Computed values

sodium hydride (Fm-3m, cubic) by r2SCAN+rVV10 → largest Brillouin figure n⁷p²/ρv 43.0 10⁻⁹ m² s/kg, change of the mean refractive index with pressure 2.15 10⁻³ per GPa, largest stress-optic coefficient 13.7 per TPa, largest acousto-optic figure of merit for longitudinal sound 1.24 10⁻¹⁵ s³/kg
TlAu(SeO4)2 (C2/m) by r2SCAN+rVV10 → largest Brillouin figure n⁷p²/ρv 1745.2 10⁻⁹ m² s/kg, change of the mean refractive index with pressure 42.97 10⁻³ per GPa, largest stress-optic coefficient 32.49 per TPa, largest acousto-optic figure of merit for longitudinal sound 160.3 10⁻¹⁵ s³/kg